We ran PBEsol on the W2MoGeSi5 (010) surface (Cm, no. 8) (4.6 Å thick film) and found that its density of states within about 0.2 eV of the Fermi level is 0.612 states/eV per atom.

When a (001) surface slab of titanium monosilicide (TiSi) (thickness ≈ 10 Å, Al substituted for the outermost Si) is calculated with PBEsol, the density of states within about 0.2 eV of the Fermi level is 0.783 states/eV per atom, the spin polarisation near the Fermi level is -8.16 % and the largest spin moment on one atom is 0.454 μB.

When the MnP-type platinum monogermanide (100) surface (Pnma, no. 62) (5.7 Å thick film) is calculated with PBEsol, the density of states within about 0.2 eV of the Fermi level is 0.582 states/eV per atom.

We ran r2SCAN on the RuNiAl2 (110) surface (P4/mmm, no. 123) (8.4 Å thick film) and found that its density of states within about 0.2 eV of the Fermi level is 0.488 states/eV per atom.